As1 Ta1 Te1 (001) surface (space group #71), thickness t = 6.4 Å by MS0 (remark: doubtful: it includes the strain energy of another functional's geometry) => E_surf 1.15 J m-2